{"compound": "low-density non-crystalline InGaZnO₄ (mass density 5.53 g/cm³)", "system": "O atom (bonded to 2 Ga and 1 Zn at 1.79 to 1.98 Å), no defects, quench #8", "method": "r2SCAN meta-GGA", "remark": "such values missed their lab check; a learned potential made the glass; the sign means little, as η is near 1", "¹⁷O NMR quadrupolar coupling parameter C_Q [MHz]": -4.15, "quadrupolar asymmetry": 0.95}